| crystal | space group | system | theory | remark | result |
|---|---|---|---|---|---|
| Zr₂TaSn | Cmcm | - | GGA-PBEsol | - | bulk modulus B 131 GPa |
| La3As2Bi | P-3m1 | - | MACE-MPA-0 (machine-learned potential) | - | bulk modulus B 55 GPa |
| InGa₃Al₄N₈ | R3m | - | r²SCAN | without LO-TO splitting | highest Γ-point phonon frequency 862 cm-1 |
| ScIr2Ga2 | I4/mmm | - | HSE06 | - | bulk modulus B 158 GPa |
| BaCa₂SeO₆ | R-3 | - | PBE0 | - | volume per atom 14 Å³/atom |
| AuRhSe₂ | R-3m | - | HSE06 | - | calculated bandgap 0.9 eV |
| RbCl₂ | I4/mmm | - | GW (G₀W₀@r2SCAN) | - | calculated minimum direct band gap 6.124 eV |
| Nb₂AsP | R3m | - | GGA-PBEsol | - | elastic constant C13 163.6 GPa; elastic constant C33 255.6 GPa; elastic constant C44 122.1 GPa; direction-averaged Drude plasma frequency 5.445 eV; in-plane Drude plasma frequency 5.014 eV; ρ × λ (directional average) 8.585 10⁻¹⁶ Ω m² |
| TeSeO₆ | R-3 | +2.4% uniaxial strain along [0001] | r2SCAN+D3(BJ)-ATM | - | volume per atom 10 Å³/atom |
| SrAlF₆ | Fm-3m | - | mBEEF | - | E_form -3.4 eV/atom |
| CaCuGa2Ge | I4mm | - | r²SCAN | - | basal-plane resistivity due to electron-phonon scattering at 300 K 8.498 μΩ·cm; phonon-induced electrical resistivity in the c direction at 300 K 39.55 μΩ·cm; electron-phonon coupling strength λ 0.288; electronic mean free path at T = 300 K 16.71 nm |
| RbIrSe₂ | P-3m1 | - | r²SCAN | without LO-TO splitting | highest Γ-point phonon frequency 213 cm-1 |
| TiTaN | P4/mmm | - | HISS | - | electronic density of states near the Fermi level (within about 0.2 eV) 0.197 states/eV per atom; mean Fermi speed 5.491 10⁵ m/s |
| RhPtZnIn | Pmmm | - | r²SCAN | - | electronic density of states near the Fermi level (within about 0.2 eV) 0.249 states/eV per atom; mean Fermi speed 6.562 10⁵ m/s; direction-averaged Drude plasma frequency 5.095 eV; ρ × λ (directional average) 16.14 10⁻¹⁶ Ω m² |
| Sc₂Se₃ | Pnma | - | GGA-PBEsol | - | E_form -1.6 eV/atom |
| GaAl3N3P | Amm2 | - | PET-OMat-S (machine-learned potential) | - | volume per atom 13 Å³/atom |